Computed values

Crystal  Symmetry  Functional  Result
Sr<sub>3</sub>Cu<sub>4</sub>Tc<sub>2</sub>O<sub>5</sub>S<sub>4</sub>  C2/m  DFT-r2SCAN  formation energy -1.5 eV/atom
(310)-oriented Lu<sub>3</sub>Pd<sub>5</sub> surface  Cmcm  r2SCAN+rVV10  γ<sub>surf</sub> 1.7 J m-2
NiRhCu<sub>2</sub>ZnAl<sub>3</sub>  R3m  HSEsol  calculated energy band gap 0.0 eV
Sr<sub>5</sub>Rh<sub>16</sub>O<sub>32</sub>  Cm  r2SCAN, for its lowest face  surface energy γ 0.33 J m-2; work function 4.81 eV